HSE run on GaAl7N8 (Cm), interstitial Si, an ordered alloy (remark: a lower state may be missing; the host's gap may be too narrow; this method missed its lab check) finished: (-/2-) thermodynamic transition level above the valence band edge = 4.45 eV, (-/2-) thermodynamic transition level below the conduction band edge = 0.78 eV
PBE0-D3(BJ) run on gas-phase reaction SnMe3(NiPr2) → SnMe3 + NiPr2 (remark: not checked against measurements) finished: BDE at 298 K = 245.3 kJ/mol, entropy of reaction at 298 K and 1 bar = 193 J/(mol K)
PBEsol + Landauer transport run on the Σ7 (111) twist grain boundary in fcc Ir (remark: the same calculation in r2SCAN missed its lab check) finished: RA product = 0.479 fΩ m², mean probability of electron backscattering at the interface = 47.9 %, area-normalized Landauer conductance = 0.9988 ×10¹⁵ S/m²
r²SCAN run on InGaZnO4 (amorphous, low density, 5.24 g/cm³), O atom (bonded to 2 In and 1 Ga; 2.53 Å from the defect) at an O vacancy (charge +2; the missing O was bonded to 2 In and 2 Zn; nearest metals In at 2.4 Å, Zn at 2.4 Å, Zn at 2.5 Å, In at 2.7 Å and Ga at 3.4 Å) (remark: such values missed their lab check; a learned potential made the glass) finished: oxygen-17 quadrupolar coupling C_Q = 4.33 MHz, asymmetry parameter of the nuclear quadrupole interaction = 0.51
r²SCAN run on hexagonal lanthanum oxide, germanium–vacancy complex (Ge_La–V_O), lowest-energy configuration for each charge state (remark: not checked against measurements) finished: relaxation volume at charge +3, Fermi level at the top of the valence band = 3.9 Å^3, relaxation volume for q = +3, EF at the CBM = 4.8 Å^3, ∂E^f/∂ε_biax, (001) plane, tensile ε > 0, q = +3, EF = VBM = 254 meV/%, rate of change of the formation energy with uniaxial-stress tensile strain along [100], q = +3, Fermi energy at the valence band edge, lowest value over orientations = -15 meV/%, strain coefficient of the formation energy (tension positive) for uniaxial loading along [100] with free lateral relaxation, most positive over orientations, charge +3, Fermi level at EV = 87 meV/%
rev-vdW-DF2 run on an adlayer of HCOO on Rh(111), 1.01 nm² cell finished: adlayer formation energy per adsorbate at 1.0 nm⁻², from H2O(g), CH4(g) and H2(g) = 1.13 eV, adlayer formation energy per adsorbate at 3.0 nm⁻², from H2O(g), CH4(g) and H2(g) = 1.09 eV, adlayer formation energy per adsorbate at 5.0 nm⁻², from H2O(g), CH4(g) and H2(g) = 1.11 eV, adlayer formation energy per adsorbate at 6.0 nm⁻², from H2O(g), CH4(g) and H2(g) = 1.11 eV, adlayer formation energy per adsorbate at 7.0 nm⁻², from H2O(g), CH4(g) and H2(g) = 1.12 eV, adlayer formation energy per adsorbate at 7.9 nm⁻², from H2O(g), CH4(g) and H2(g) = 1.16 eV
r2SCAN + a Boltzmann size-effect model run on orthorhombic palladium monosilicide, monocrystalline with (011) top facet, current flow along [100], zero surface specularity (remark: not checked against measurements; its bulk resistivity comes from a calculation that missed its lab check) finished: thin-film resistivity at 295 K and 5 nm thickness = 19.6 μΩ·cm, thin-film resistivity at 295 K and 10 nm thickness = 16.0 μΩ·cm, thin-film resistivity at 295 K and 20 nm thickness = 14.0 μΩ·cm
r2SCAN ΔSCF on r2SCAN+rVV10 geometries run on bare, unpassivated (001) surface of the C54 polymorph of TiSi2, surface Si atom (bonded to 2 Si and 4 Ti, and to Si of the adsorbate; 0.1 Å above the adsorbate-free surface's top heavy atom) beside intact adsorbed Si2Cl6, adsorbed at an areal density of 0.64/nm² (remark: its lab check passed, but had no case like this; the thin slab distorts; the surface is metastable, as it has a lower form; partly dissociated, with a bond stretched by over 18%; at best metastable, as a reacted form is lower; a bond of the surface opens) finished: EB(Si 2p3/2) (EF = 0, calibrated to one experimental line) = 99.43 eV, binding energy offset of the silicon 2p3/2 photoemission peak from the substrate's own peak = 0.45 eV, initial-state contribution to the substrate-referenced silicon 2p3/2 binding-energy shift = 0.54 eV, final-state term of ΔEB(Si 2p3/2) relative to the substrate peak = -0.09 eV
r²SCAN run on tellurium at the Σ5 (310)[001] symmetric tilt grain boundary in fcc copper, solute swapped for a Cu atom 2.7 Å from the plane of the boundary, one per 0.81 nm² of boundary area (remark: this method missed its lab check) finished: segregation energy ΔE_seg from a bulk Cu substitutional site (negative if bound) = -0.31 eV
r2SCAN+rVV10 run on (111)-oriented CoSi2 with a bare surface ending in the atomic planes Si, Co, Si, surface Co atom (bonded to 7 Si, and to S of the adsorbate; 0.2 Å below the adsorbate-free surface's top heavy atom) beside intact adsorbed SOCl2, adsorbed at an areal density of 0.91/nm² (remark: at best metastable, as a reacted form is lower) finished: shortest Co–Si bond length = 2.30 Å, max. Co-Si bond distance = 2.65 Å, surface–adsorbate Co–S bond length = 2.08 Å
ωB97M-V/SMD//B3LYP-D4 with no outer waters run on [RuBr(H2O)5]²⁺ complex in water, octahedral, spin multiplicity 2 finished: highest occupied MO energy = -9.596 eV, LUMO eigenvalue (state may have diffuse character) = -1.729 eV, Gibbs energy of solvation in a continuum solvent = -1002.6 kJ/mol, magnitude of the dipole moment with the center of mass as origin = 17.62 D
r²SCAN run on amorphous multicomponent oxide with In, Ga and Zn cations in a mole ratio of 1:3:2, O atom (bonded to 2 Ga and 1 Zn; 3.10 Å from the defect) at an O vacancy holding one H (charge -1; as H on metal; the missing O was bonded to 2 Ga and 1 Zn; nearest metals Zn at 1.2 Å, Ga at 1.8 Å, Ga at 2.2 Å, Zn at 3.1 Å and Zn at 3.6 Å) (remark: not checked against measurements; a learned potential made the glass; metals trap two of the electrons, and in HSE06 such forms are almost never as stable as charge +1; includes a lasting rearrangement of the glass; without the cell's charged background, about 0.2 eV higher per unit of positive charge; with the core hole its sign may differ) finished: O 1s XPS binding energy shift (initial-state approximation) referenced to the mean of all O sites in the defect-free film = 0.28 eV, initial-state O 1s core-level binding energy shift relative to the same atom in the defect-free structure = 0.20 eV
HSE06 on r2SCAN geometries run on amorphous multicomponent oxide with In, Ga and Zn cations in a mole ratio of 2:1:1, O atom (bonded to 1 In, 1 Ga and 1 Zn; 3.21 Å from the defect) at interstitial H (charge +1; as a hydroxyl; nearest metals Zn at 2.4 Å, Ga at 2.5 Å, In at 2.7 Å, Zn at 2.8 Å and Ga at 3.1 Å) (remark: such values missed their lab check; a learned potential made the glass) finished: oxygen-17 quadrupolar coupling C_Q = 5.64 MHz
r²SCAN run on one added water molecule (whole or as two hydroxyls) in amorphous Ga-Zn oxide (Ga:Zn = 1:5), charge 0, as two hydroxyls, with O bonded to Zn at 1.94 Å, Zn at 2.01 Å, Zn at 2.36 Å, and O bonded to Zn at 2.12 Å, Zn at 2.13 Å, Zn at 2.14 Å (remark: a learned potential made the glass) finished: harmonic wavenumber of the highest localised defect vibration (host immobilised) = 3339 cm-1, ⟨q_Bader⟩ of those O atoms = -1.28 e
r²SCAN run on amorphous In-Zn-O with In:Zn = 1:1, O atom (bonded to 2 In and 2 Zn; 2.93 Å from the defect) at interstitial H (charge -1; as H on metal; nearest metals Zn at 1.7 Å, Zn at 1.8 Å, In at 2.8 Å, Zn at 2.9 Å and Zn at 3.1 Å) (remark: not checked against measurements; a learned potential made the glass; usually not the lowest form at this charge; without the cell's charged background, about 0.2 eV higher per unit of positive charge; with the core hole its sign may differ) finished: O 1s XPS binding energy shift (initial-state approximation) referenced to the mean of all O sites in the defect-free film = -0.02 eV, initial-state O 1s core-level binding energy shift relative to the same atom in the defect-free structure = -0.12 eV
binary-encounter-Bethe (BEB) theory on Hartree-Fock orbitals with an ωB97M-V threshold run on gaseous FeF(CO)2, name: dicarbonylfluoroiron (remark: not checked against measurements; Hartree-Fock's electronic state may differ from DFT's; a ground state's spin is unsure) finished: ⟨σ_ion v⟩ for Maxwellian electrons at kT_e = 2 eV = 1.8e-16 m³/s, ⟨σ_ion v⟩ for Maxwellian electrons at kT_e = 3 eV = 1.2e-15 m³/s, ⟨σ_ion v⟩ for Maxwellian electrons at kT_e = 5 eV = 7.2e-15 m³/s, ⟨σ_ion v⟩ for Maxwellian electrons at kT_e = 10 eV = 4.3e-14 m³/s